Calculated properties

| Compound | Case | Theory | Remark | Result |
|---|---|---|---|---|
| V_O–N complex near the a-SiO2/a-InGaZnO4 interface | a-InGaZnO4 side of interface 1, d = 3.3 Å | HISS | one site in one model; the glass itself may hold the carrier; includes a wider rearrangement of the stack; its depth differs with its charge; the same calculation in HSE06 missed its lab check | (+1/-1) charge transition level above the VBM of amorphous InGaZnO4 2.66 eV |
| substitutional iron (Fe_Ga) with additional hydrogen near the a-Al2O3/a-InGaZnO4 heterointerface | a-InGaZnO4 side of interface 1, d = 2.3 Å | TASK | one site in one model; the glass itself may hold the carrier; the same calculation in HSE06 missed its lab check | (+2/+1) charge transition level above the VBM of amorphous InGaZnO4 0.14 eV |